Computed values

WBrCl3 (space group P-1) by r2SCAN+U+rVV10 => specific isochoric heat capacity c_v at T = 298 K 0.314 kJ/(kg K)
trigonal NaTlNiF6 (space group P-31c, trigonal) by r2SCAN+U => specific isochoric heat capacity c_v at T = 298 K 0.489 kJ/(kg K)
tetragonal ordered GaSb0.5P0.5 (space group I-42d, tetragonal) by r2SCAN => specific isochoric heat capacity c_v at T = 298 K 0.312 kJ/(kg K)
cubic TaMnFeGe (space group F-43m, cubic) by r2SCAN => specific isochoric heat capacity c_v at T = 298 K 0.248 kJ/(kg K)
monoclinic CaScAlSiO6 (space group C2, monoclinic) by r2SCAN => specific isochoric heat capacity c_v at T = 298 K 0.723 kJ/(kg K)
monoclinic Rb2Ti6O13 (space group C2/m, monoclinic) by r2SCAN => specific isochoric heat capacity c_v at T = 298 K 0.596 kJ/(kg K)
hexagonal Ba3Ta6Si4O26 (space group P-62m, hexagonal) by r2SCAN => specific isochoric heat capacity c_v at T = 298 K 0.347 kJ/(kg K)
triclinic Y3CuO6 (space group P-1, triclinic) by r2SCAN => specific isochoric heat capacity c_v at T = 298 K 0.461 kJ/(kg K)
monoclinic ordered Sr0.2Ca0.8Se (space group C2/m, monoclinic) by r2SCAN+rVV10 => specific isochoric heat capacity c_v at T = 298 K 0.371 kJ/(kg K)
BaSrAgBi (space group F-43m) by r2SCAN+rVV10 => specific isochoric heat capacity c_v at T = 298 K 0.182 kJ/(kg K)
monoclinic Tl2B2Se7 (space group C2/c, monoclinic) by r2SCAN+rVV10 => specific isochoric heat capacity c_v at T = 298 K 0.246 kJ/(kg K)
huntite-type TmAl3(BO3)4 by r2SCAN => specific isochoric heat capacity c_v at T = 298 K 0.596 kJ/(kg K)